SnHg2SiP4 in I-4, #82
functional: DFT (PBEsol)
volume: 22.9 Å³/atom

Ba2SnO4 in Fddd
functional: rigid-ion Morse (force field)
lowest optical phonon at the zone centre (negative if imaginary): 26.34 cm⁻¹

CaB2S4 in I4/m, #87
functional: PET-MAD-S 1.6 (machine-learned potential)
formation energy: -1.06 eV/atom

Lu5Se4S in I4/mmm, #139, (001) biaxial strain, ε = -2%
functional: hybrid DFT (HSE06)
density of states within about 0.2 eV of the Fermi level: 0.267 states/eV per atom

Ni5Pt2Co in I4/mmm, #139, -0.75% [001] uniaxial strain
functional: DFT (LDA)
net magnetic moment: 0.66 μB/atom

In2Al4N3Sb3 in P3m1
functional: DFT (PBEsol)
volume: 18.6 Å³/atom

CaPtSb2 in P4/nmm, on the lattice of CaNiSb2
functional: DFT (PBEsol)
density of states within about 0.2 eV of the Fermi level: 0.475 states/eV per atom

Zn2CdSe3 in Cmc21
functional: LAK
mean electron effective mass: 0.14 m_e

Cu2TiSe2Te in Imm2, +3% biaxial strain in the (001) plane
functional: DFT (LDA)
calculated smallest direct gap: 0.554 eV

C4H10N2S4 in P2_1/c, #14, +3% shear, axes [010] and [001]
functional: r²SCAN+D3(BJ)
mean electron effective mass: 1.32 m_e

BiSbSe3 in P-1, #2
functional: DFT (PBEsol)
mean electron effective mass: 0.11 m_e

NiTi6S2 in P-62m, #189
functional: DFT (LDA)
remark: doubtful: it includes the strain energy of another functional's geometry
formation energy: -0.94 eV/atom